Formula & Space group & Case & Theory & Remark & Result \\
\hline
monoclinic SnCoS & P21/c & at a temperature of 300 K & r2SCAN & - & intragranular κ_lat along the a axis (grain size 100 nm) 5.2 W/m·K; b-axis lattice thermal conductivity of a single 100 nm grain 5.5 W/m·K; c-axis κph within one 100 nm crystallite 5.5 W/m·K \\
tetragonal MnEu2Si2O7 & P-421m & - & r²SCAN+U & - & rms thermal displacement of Eu atoms parallel to c at 298 K 0.091 Å; r.m.s. amplitude of thermal vibration of Eu transverse to the c-axis at T = 298 K 0.097 Å; rms thermal displacement of Mn atoms parallel to c at 298 K 0.103 Å; r.m.s. amplitude of thermal vibration of Mn transverse to the c-axis at T = 298 K 0.083 Å; rms thermal displacement of Si atoms parallel to c at 298 K 0.071 Å; r.m.s. amplitude of thermal vibration of Si transverse to the c-axis at T = 298 K 0.081 Å \\
tetragonal BiInNi2Ti2 & I-42d & - & r2SCAN & without LO-TO splitting & highest optical phonon frequency at Γ 251 cm^-1 \\
monoclinic CrPSeS3 & C2/m & at a temperature of 600 K & r²SCAN+rVV10 & - & median vg of heat-carrying phonons along the κ_max direction 2.7 km s⁻¹; median phonon lifetime (heat-carrying modes, κ_max direction) 12 ps \\